{"formula": "Br5 Ir1 Tl2", "sg": "No. 123", "xc": "r²SCAN", "volume [Å³ per atom]": 33}
{"formula": "Mg2ZnO3", "sg": "P-3m1", "xc": "rMS-RPBEl", "volume [Å³ per atom]": 10}